{"compound": "Au2Ag3", "space_group": "Fdd2", "system": "(100) surface, 9.7 Å film", "method": "HSE06", "computed energy gap [eV]": 0.00}
{"compound": "Ti6FeIn2", "space_group": "P-62m", "system": "neutral Ti interstitial, 27-atom cell, from the pure elements", "method": "TM", "remark": "doubtful: it includes the strain energy of another functional's geometry", "energy of formation [eV]": 2.42}